Calculated properties

compound, space group, system, functional, surface energy of the lowest termination of (001) at the Bi-rich limit [J/m²], work function of the lowest termination of (001) at the Bi-rich limit [eV]
La2BiO2, I4/mmm, "face: (0 0 1), rich: Bi", r2SCAN+rVV10, 0.96, 5.10
tetragonal BiGa2As, "P-4m2, no. 115", "face: (0 0 1), rich: Bi", r2SCAN+rVV10, 0.62, 5.00